Q: What does PBEsol give for TiO₂ in the rutile structure with Ti partially replaced by La and P (1 and 1, respectively, in 16 formula units) (configuration: lowest energy found, geometry: stress-free, space group: P1, axes: ideal rutile with a ≤ b, single domain, 0 K, fixed strain) (remark: the same calculation in r2SCAN+rVV10 missed its lab check; the rutile cell is partly reconstructed; the rutile cell can't hold a distortion that may lower it; the cell is polar, so this may be a frozen ferroelectric's response; undoped rutile TiO2 comes out much too soft)?
A: The smallest eigenvalue of the static dielectric tensor is 33.6, the intermediate principal static relative permittivity is 95.8 and the largest principal zero-frequency dielectric constant is 106.